Computed values

Within r2SCAN meta-GGA, hexagonal Ta3Zr3GaBi2 (P-62m, #189) is found to have a calculated band gap of 0.00 eV.

a (11-20)-oriented trigonal SrLaCu2As2 surface (P-3m1, #164) (4.2 Å thick film) was studied in HSE06 hybrid DFT, where its calculated band gap equals 0.00 eV.

Within DFT (PBEsol), cubic Cu3Zn (Pm-3m, #221) is found to have a calculated band gap of 0.00 eV.

Within HSE06 hybrid DFT, orthorhombic Cu2HgSiO4 (Pmn2_1, #31) is found to have a calculated band gap of 0.23 eV.

Measurements on bulk HfNi2Al (Heusler, Fm-3m) find a band gap of 0 eV (a metal, no gap). Within HSE12s+SOC, a (110)-oriented Heusler HfNi2Al surface (6.4 Å thick film) is found to have a calculated band gap of 0.00 eV.

Measurements on bulk LuVO4 (I41/amd) find a band gap of 3.8 eV (single crystal). Within DFT (PBEsol), the (101) surface of scheelite-type LuVO4 (I41/a) (9.0 Å film) is found to have a calculated band gap of 2.94 eV.

Within MS2, AgCd2AlTe4 (I-42m) is found to have a calculated band gap of 1.21 eV.

Within HSE12, a (11-20)-oriented trigonal Ta2V2CN3 surface (P3m1, #156) (7.8 Å thick film) is found to have a calculated band gap of 0.00 eV.

Within HISS, a (010) thin film of Ru3Ga2Al (~13 Å slab cut parallel to {110} of the cubic parent structure, with Ge occupying the outermost Ga sites) is found to have a calculated band gap of 0.00 eV.

Within HSE06 hybrid DFT, a (101) thin film of NbPd (~9 Å slab cut parallel to {111} of the cubic parent structure, with Ta occupying the outermost Nb sites) is found to have a calculated band gap of 0.00 eV.

A sheet of InGa3Se3S (Pm) (1 layer) was studied in HSE06+D3, where its calculated band gap equals 2.73 eV.

Within HSE06 hybrid DFT, a (100) thin film of Mg2Ru2Sn (approximately 10 Å thick, indexed in the unit cell of the ordered structure) is found to have a calculated band gap of 0.00 eV.

Within HSE06 hybrid DFT, a (10-10)-oriented hexagonal In2AlAs3 surface (P6_3mc, #186) (7.3 Å thick film) is found to have a calculated band gap of 1.61 eV.

monoclinic ordered PbSnS0.5Te0.75Se0.75 (P2/m, #10) was studied in vdW-DF3-opt1, where its calculated band gap equals 0.00 eV.

Within r2SCAN meta-GGA, a (100)-oriented tetragonal HfRhPtIn surface (I-4m2, #119) (4.2 Å thick film) is found to have a calculated band gap of 0.00 eV.

orthorhombic Hf2NiC (Cmcm, #63) was studied in HSE06 hybrid DFT, where its calculated band gap equals 0.00 eV.

Nb3VS10 (Pm) was studied in B1WC, where its calculated band gap equals 1.49 eV.

The (010) surface of K2CuNbSe4 (Fddd) (16.7 Å film) was studied in HISS, where its calculated band gap equals 2.25 eV.

Mg3S2Se (Immm) was studied in DFT-LDA, where its calculated band gap equals 2.19 eV.

Within HSE06 hybrid DFT, the (10-10) surface of CrNi5 (P-62m) (3.7 Å film) is found to have a calculated band gap of 0.00 eV.

a (11-20)-oriented rhombohedral Hf2CSn surface (R3m, #160) (4.9 Å thick film) was studied in DFT (PBEsol), where its calculated band gap equals 0.00 eV.

Within HSEsol+SOC, orthorhombic MgAgPdZn (Pmmm, #47) (remark: doubtful: it relaxed to a cell whose proportions differ from the given one's by over 8%) is found to have a calculated band gap of 0.00 eV.

Within HSE06 hybrid DFT, a (11-20)-oriented LiNbO3-type LiUO3 surface (10.8 Å thick film) is found to have a calculated band gap of 2.95 eV.

Within DFT-LDA, monoclinic Ag2In2GeO6 (C2/m, #12) is found to have a calculated band gap of 0.54 eV.